Calculated properties

We ran DFT (r2SCAN) on SnS2 (R-3m) and found that its r2SCAN electron-phonon coupling constant λ at a doping of 0.05 electrons per atom is 0.50, its logarithmic average phonon frequency ω_log at a doping of 0.05 electrons per atom in r2SCAN is 21.5 meV, its superconducting critical temperature Tc at an electron doping of 0.05 per atom (anisotropic theory, r2SCAN) is 2.7 K and its r2SCAN superconducting transition temperature at a doping of 0.05 electrons per atom is 2.7 K.
When tellurite (TeO2) is calculated with DFT (r2SCAN), the r2SCAN electron-phonon coupling constant λ at a doping of 0.05 electrons per atom is 1.19, the logarithmic average phonon frequency ω_log at a doping of 0.05 electrons per atom in r2SCAN is 10.3 meV, the superconducting critical temperature Tc at an electron doping of 0.05 per atom (anisotropic theory, r2SCAN) is 10.5 K and the r2SCAN superconducting transition temperature at a doping of 0.05 electrons per atom is 10.6 K.
When WMoSe2S2 (Pmma) is calculated with DFT (r2SCAN), the r2SCAN electron-phonon coupling constant λ at a doping of 0.05 electrons per atom is 0.31, the logarithmic average phonon frequency ω_log at a doping of 0.05 electrons per atom in r2SCAN is 19.2 meV, the superconducting critical temperature Tc at an electron doping of 0.05 per atom (anisotropic theory, r2SCAN) is 0.1 K and the r2SCAN superconducting transition temperature at a doping of 0.05 electrons per atom is 0.1 K.
When W7MoSe16 (P-6m2) is calculated with DFT (r2SCAN), the r2SCAN electron-phonon coupling constant λ at a doping of 0.05 electrons per atom is 0.99, the logarithmic average phonon frequency ω_log at a doping of 0.05 electrons per atom in r2SCAN is 10.1 meV, the superconducting critical temperature Tc at an electron doping of 0.05 per atom (anisotropic theory, r2SCAN) is 8.0 K and the r2SCAN superconducting transition temperature at a doping of 0.05 electrons per atom is 8.1 K.